Computed values

Crystal, Symmetry, Case, Theory, Remark, "Most stable charge state (at the core, Fermi level at mid-gap) [e]", "Most stable charge state (in the bulk, Fermi level at mid-gap) [e]", "Transition level above the bulk valence band (+1/0, at the core) [eV]", "Transition level above the bulk valence band (+1/0, in the bulk) [eV]"
Si (silicon), Fd-3m, "cobalt interstitial at the Lomer edge dislocation, Burgers vector 1/2⟨110⟩, line along ⟨110⟩, glide plane (001), core structure: 5/7 ring, one defect per 15.4 Å of line", HSE06 on r2SCAN geometries, not checked against measurements; the crystal between the cell's cores is strongly sheared, 1, 1, 0.82, 1.13